DFT results

a (11-20)-oriented AlTi<sub>2</sub>C surface (space group R3m, No. 160) (d<sub>slab</sub> = 7.6 Å) was studied in HISS, where its vacuum work function equals 3.0 eV.

a (110)-oriented Mn<sub>2</sub>NbHf surface (space group Fm-3m, No. 225) (d<sub>slab</sub> = 8.7 Å) was studied in DFT-PBEsol, where its vacuum work function equals 4.5 eV.